DFT results

Calculations on an O monovacancy paired with N incorporated on the O sublattice in bixbyite O₃Y₂ (charge 0, spin 1/2, about C1 symmetry, nucleus: Y with 4 O at 2.19 to 2.38 Å and 1 N at 2.20 Å, 3.71 Å from the atom with the most spin) with DD-PBE0 on HSE06 geometries (remark: hardly checked against measurements for such a metal; the orbital term is left out, and may be large; the isotropic part lacks core polarization) yield a ⁸⁹Y Fermi contact coupling a_iso of -15.1 MHz and an A_dip(⁸⁹Y) (A∥ = A_iso + 2A_dip) of -3.61 MHz.